First-principles data

| compound | symmetry | theory | result |
|---|---|---|---|
| Ga₃Au₃Y | P2₁/m | r²SCAN | atomic volume 18.9 A^3/atom |
| Zn2TiO4 | P4322 | r²SCAN | electron occupation of the 3d subshell per zinc atom 9.9; VBM-referenced center of mass of the occupied Zn 3d partial DOS -4.37 eV; electron occupation of the 3d subshell per titanium atom 1.9; VBM-referenced center of mass of the occupied Ti 3d partial DOS -3.52 eV; electron occupation of the 2p subshell per oxygen atom 5.1; VBM-referenced center of mass of the occupied O 2p partial DOS -2.76 eV |
| K3LiIrO4 | C2/c | r²SCAN | average QTAIM charge of K 0.83 e; average QTAIM charge of Li 0.88 e; average QTAIM charge of Ir 1.35 e; average QTAIM charge of O -1.18 e |
| Ag3Al5 | Cm | r²SCAN | Ag 4d partial density of states at the Fermi level per eV per Ag atom 0.035; Al 3p partial density of states at the Fermi level per eV per Al atom 0.19 |
| CrMgCs₂Br₆ | C2/m | r2SCAN+U+rVV10 | valence band edge splitting ΔEv between spin channels 1.51 eV; onset of opposite-spin states above the bottom of the conduction band 1.99 eV |
| Pd5Cu5B2 | F-43m | r²SCAN | density of electronic states at εF 0.29 per eV per atom |
| WCaF₅ | C2/c | r2SCAN+U | EFG Vzz (Ca) -3.13 ×10²¹ V/m²; EFG asymmetry (Ca) 0.23; Ca quadrupolar coupling magnitude 3.09 MHz; highest-frequency Ca NQR line 0.658 MHz; EFG Vzz (W) 21.6 ×10²¹ V/m²; EFG asymmetry (W) 0.94 |
| NiBi₂CaO₆ | P2₁/c | r2SCAN+U | CBM effective mass 1.10 mₑ |